With rev-vdW-DF2//r²SCAN+rVV10, we obtain for the reaction Ru(tmm)(CO)3 → Ru(tmm)(CO)2* + CO* (Ru(tmm)(CO)3 = tricarbonyl(trimethylenemethane)ruthenium) at a full inhibitor layer of aniline (bound by aniline → C6H6N* + ½ H2; 2.0 per nm²) on pristine Co(0001) (1.47 nm² cell) (remark: not checked against measurements; the inhibitors move aside, over an unknown barrier) an adsorbed-product state energy with respect to the isolated reactants of -1.97 eV. With ωB97M-V//PBE0-D3(BJ), we obtain for the gas-phase reaction [Zn(iBu)2]2 → 2 Zn(iBu)2 (remark: not checked against measurements; the dimer is a loose pair) a ΔH_diss(298 K) of 21.2 kJ mol⁻¹, a Gibbs free energy change of the reaction at 298 K and 1 bar of -31 kJ mol⁻¹, a Gibbs free energy change of the reaction at 500 K and 1 bar of -70 kJ mol⁻¹ and a Gibbs free energy change of the reaction at 700 K and 1 bar of -109 kJ mol⁻¹. With RPBE-D3//r²SCAN+rVV10, we obtain for HCl on a β-Si3N4(10-10) substrate with NH2 and NH areal densities of 4.5 and 4.5 nm⁻², respectively (coverage 0.76 per nm², reacted: split into Cl (unbound) and H (on N), 1 Cl-H bond opened) (remark: not checked against measurements; other products may be lower) a reactive adsorption energy relative to the gas-phase molecule (negative = exothermic) of -1.41 eV. With rev-vdW-DF2, we obtain for an ordered monolayer of the thiol C11H22S (R-SH → RS* + ½ H2, R = undec-10-enyl) on clean copper (111) surface (5.21 molecules per nm², 2 per cell) (remark: without the metal adatoms that real thiolates bind) a number of gauche defects in the tails of 0 per cell, an avg. no. of bonds to substrate of 3 per molecule and a mean S_ads–Cu_surf bond length of 2.40 Å. Calculations on the aqueous deprotonation step [WO2F2(OH)(H2O)]⁻ → [WO2F2(OH)2]²⁻ + H⁺ with PBE0-D3(BJ)/SMD//B3LYP-D4 with no outer waters and a literature proton hydration energy (remark: the same calculation in ωB97M-V/SMD missed its lab check; the method's mean absolute error on like measurements is 4.1 log units) yield a pK_a at 25 °C of 11.4. Calculations on P42/nmc tetragonal Hf0.5Zr0.5O2, Mg on 6.25% of cation sites, compensating O vacancies on 3.12% of O sites (clamped to the polar phase's (111) plane at +2% biaxial strain, in its own lowest orientation, one quasi-random Hf15Zr15Mg2O62 cell) with r²SCAN+rVV10 (remark: the tetragonal cell is distorted, and is tetragonal only on average) yield a V/N_cation of 33.59 Å3 and a σin-plane, mean (+ tensile, − compressive) of 3.9 GPa. Calculations on zb-Al0.75Sc0.25N with 18.8% of the cations replaced by Zn and 6.25% of the N sites left vacant for charge compensation (stress-free, one quasi-random Al27Sc12Zn9N45 cell) with DFT (LDA) (remark: not checked against measurements) yield a cell parameter a of 4.499 Å. With HSE06-D3(BJ)//r²SCAN+rVV10, we obtain for the etch step (*Si)(*SiH)2SiH + HCl(g) → (*Si)(*SiH)SiHCl + *SiH2 (HCl breaking the Si-Si chain bond) on Si(110) with a single hydrogen atom chemisorbed on each first-layer silicon atom (1.25 nm² cell) (remark: not checked against measurements) a pre-reaction adsorption energy (negative = favorable) of -0.17 eV and a ΔE_rxn from isolated reactants to product of 0.11 eV. With B2GP-PLYP-D3(BJ)//ωB97X-D3(BJ), we obtain for cleavage of the SiH2–SiH3O bond in gas-phase SiH2(OSiH3) (remark: not checked against measurements) a BDE at 0 K of 4.62 eV. Calculations on the metal atom (of those within 4 Å) whose 1s level changes most at interstitial H (charge +1) in a-InGaO (In:Ga = 1:2) with LAK ΔSCF on r²SCAN geometries (remark: not checked against measurements; a learned potential made the glass; without the cell's charged background, about 0.2 eV higher per unit of positive charge; some sites include a lasting rearrangement of the glass) yield a mean shift in Ga 2p core-electron binding energy (ΔCEBE) across 7 sites where the atom is gallium, measured from that element's average in the defect-free film of 0.19 eV, a lowest Ga 2p binding energy shift among 7 Ga sites with respect to the Ga average in the defect-free film of -0.14 eV and a XPS binding-energy shift of Ga 2p from the gallium average in the defect-free film (highest value among 7 sites where the probed atom is Ga) of 0.41 eV. With scalar-relativistic r²SCAN, we obtain for an isolated neutral F–Fe atom pair (lowest electronic state found, positive if the Fe end is positive) a net electric dipole at a pair distance of 0.125 Å of -1.01 D, a net electric dipole at a pair distance of 0.15 Å of -1.33 D, a net electric dipole at a pair distance of 0.2 Å of -0.65 D, a net electric dipole at a pair distance of 0.25 Å of 2.51 D, a net electric dipole at a pair distance of 0.3 Å of 2.03 D and a net electric dipole at a pair distance of 0.35 Å of 1.23 D. With r²SCAN+rVV10, we obtain for an unsupported (-101) nanosheet comprising 8 cationic layers of m-ZrO2 (P21/c) (with 3 NH3 taken up on each face per 35 Å² cell) (remark: not checked against measurements; some molecules are loosely bound and turn easily; sensitive to the arrangement of H) a magnitude of the vacuum-level offset between the two faces of 0.48 eV and a change in ionization potential relative to the bare film (from the bulk VBM, averaged over both surfaces) of -2.05 eV.